Computed values

formula  system  method  remark  result
amorphous InGaZnO4 (cooled at 3 K/ps)  O atom (neighbours Ga at 1.97 Å (which has 5 O), Zn at 2.01 Å (4 O), Zn at 2.09 Å (4 O), In at 2.25 Å (5 O); 2.48 Å from the defect) at an O vacancy holding one H (charge +1; as H on metal; the missing O was bonded to 1 In, 1 Ga and 2 Zn; nearest metals Zn at 1.7 Å, Zn at 1.8 Å, Ga at 2.1 Å, In at 3.0 Å and Zn at 3.2 Å)  HSE06 on r2SCAN geometries  such values missed their lab check; a learned potential made the glass; includes a lasting rearrangement of the glass  oxygen-17 quadrupolar coupling C_Q -3.45 MHz; quadrupole asymmetry parameter η 0.88
amorphous In-Ga-Zn oxide (In:Ga:Zn = 2:1:1)  O atom (neighbours Ga at 1.85 Å (which has 4 O), Zn at 1.99 Å (4 O), In at 2.07 Å (4 O); 2.1 Å from the defect) at an O vacancy (charge +2; the missing O was bonded to 2 In and 1 Zn; nearest metals In at 2.5 Å, In at 2.5 Å, Zn at 2.6 Å, Ga at 2.7 Å and Ga at 3.4 Å)  LAK on r2SCAN geometries  such values missed their lab check; a learned potential made the glass  oxygen-17 quadrupolar coupling C_Q 4.58 MHz; quadrupole asymmetry parameter η 0.32
amorphous In-Ga-Zn oxide (In:Ga:Zn = 1:4:1)  O atom (bonded to 2 In, 1 Ga and 1 Zn at 2.03 to 2.21 Å), defect-free, quenched sample 2  HSE06 on r2SCAN geometries  such values missed their lab check; a learned potential made the glass  oxygen-17 quadrupolar coupling C_Q -3.68 MHz
amorphous ternary oxide containing gallium and zinc in a mole ratio of 1 to 5  O atom (bonded to 1 Ga and 2 Zn; 3.19 Å from the defect) at an O vacancy (charge +2; the missing O was bonded to 1 Ga and 3 Zn; nearest metals Zn at 2.1 Å, Zn at 2.2 Å, Zn at 2.3 Å, Ga at 2.4 Å and Zn at 3.5 Å)  LAK on r2SCAN geometries  such values missed their lab check; a learned potential made the glass; includes a lasting rearrangement of the glass  oxygen-17 quadrupolar coupling C_Q 4.45 MHz